DFT results

formula & symmetry & case & theory & remark & result \\
\hline
BaSrZn2Sn2 & P-3m1 & - & HSE06 & - & density of states within about 0.4 eV of the Fermi level 0.199 states/eV per atom \\
Hf3Zr2TaN6 & P3m1 & C substituting for N (site 5 of 6), 1 in 24 & r²SCAN & - & density of states within about 0.4 eV of the Fermi level 0.262 states/eV per atom \\
orthorhombic Ta$_{5}$Rh & #65 & V$_{\mathrm{Ta}}^{0}$ (next to 4 Rh and 4 Ta), 36-atom simulation cell & HISS & - & density of states within about 0.4 eV of the Fermi level 0.660 states/eV per atom \\
VGe2 & I4/mmm & neutral B interstitial, 27-atom cell & HSEsol & - & density of states within about 0.4 eV of the Fermi level 0.323 states/eV per atom \\
orthorhombic Ag$_{5}$Au$_{3}$Al$_{6}$ & #38 & - & r²SCAN & - & density of states within about 0.4 eV of the Fermi level 0.217 states/eV per atom \\
monoclinic TiHf$_{2}$TaSe$_{8}$ & #10 & - & rVV10 & - & density of states within about 0.4 eV of the Fermi level 0.390 states/eV per atom \\
tetragonal La$_{2}$Au$_{3}$ZnGa$_{4}$ & #115 & - & PBEsol & - & density of states within about 0.4 eV of the Fermi level 0.479 states/eV per atom \\
CaPt4Al6 & P-6m2 & neutral Al-on-Ca antisite, 66-atom cell & r²SCAN & - & density of states within about 0.4 eV of the Fermi level 0.342 states/eV per atom \\
cubic AgInSn & #216 & - & TPSS & doubtful & density of states within about 0.4 eV of the Fermi level 0.352 states/eV per atom \\
YCuSi & P63/mmc & neutral Y vacancy, 24-atom cell & HSE06 & - & density of states within about 0.4 eV of the Fermi level 0.329 states/eV per atom \\
trigonal Sc$_{3}$ZrGe$_{2}$C$_{2}$ & #156 & Hf$_{\mathrm{Zr}}$, 1/4 substitution & r²SCAN & - & density of states within about 0.4 eV of the Fermi level 0.262 states/eV per atom \\
tetragonal W$_{2}$IrCo & #123 & Cu$_{\mathrm{Co}}$, 1/8 substitution & HSEsol & - & density of states within about 0.4 eV of the Fermi level 0.358 states/eV per atom \\
orthorhombic Sc$_{4}$SnBi & #74 & - & PBEsol & - & density of states within about 0.4 eV of the Fermi level 0.871 states/eV per atom; energy of mixing from Sc2Sn and Sc2Bi in the P4/nmm structure -10.70 meV/atom \\
monoclinic Ru$_{2}$PdNiSi$_{4}$ & #6 & - & HSE06 & - & density of states within about 0.4 eV of the Fermi level 0.184 states/eV per atom \\
monoclinic TiCu$_{7}$Au$_{2}$ & #12 & - & r²SCAN & - & density of states within about 0.4 eV of the Fermi level 0.432 states/eV per atom \\
rhombohedral TiMo$_{2}$Si$_{2}$C$_{5}$ & #160 & - & BEEF-vdW & - & density of states within about 0.4 eV of the Fermi level 0.389 states/eV per atom \\
L12 Ni$_{3}$Ge & #221 & As$_{\mathrm{Ge}}$, 25% As doping & r²SCAN & doubtful: the average over energy may be far from the value at the Fermi level itself, and can even change the other way & density of states within about 0.4 eV of the Fermi level 0.614 states/eV per atom \\
Hf5Co2Pt & Fmmm & Ir substituting for Co, 1 in 8 & r2SCAN+rVV10 & - & density of states within about 0.4 eV of the Fermi level 0.961 states/eV per atom \\
tetragonal DyAgAu$_{4}$ & #119 & - & PBEsol & - & density of states within about 0.4 eV of the Fermi level 1.146 states/eV per atom; spin polarisation near the Fermi level -61.01 %; largest spin moment on one atom 4.617 μB \\
tetragonal Mg$_{4}$AuCu & #97 & Mn$_{\mathrm{Cu}}$, 1/4 substitution & HSE06 & - & density of states within about 0.4 eV of the Fermi level 0.332 states/eV per atom; spin polarisation near the Fermi level -6.26 %; largest spin moment on one atom 4.339 μB \\
tetragonal YFe$_{2}$GeP & #107 & - & MN15-L & - & density of states within about 0.4 eV of the Fermi level 0.585 states/eV per atom \\
T′-phase lanthanum copper oxide & - & - & PBEsol & - & density of states within about 0.4 eV of the Fermi level 0.266 states/eV per atom \\
trigonal TiPtSTe$_{3}$ & #156 & N$_{\mathrm{S}}$, 1/4 substitution & r2SCAN+D3(BJ) & - & density of states within about 0.4 eV of the Fermi level 0.313 states/eV per atom; net spin moment of the cell 0.000 μB; largest spin moment on one atom 0.000 μB \\
trigonal Ru$_{5}$Co$_{7}$ & #156 & Ni$_{\mathrm{Ru}}$ (site 4 of 5), 20% Ni doping & optB86b-vdW & - & density of states within about 0.4 eV of the Fermi level 1.225 states/eV per atom; spin polarisation near the Fermi level -15.52 %; net spin moment of the cell 8.941 μB; largest spin moment on one atom 1.600 μB \\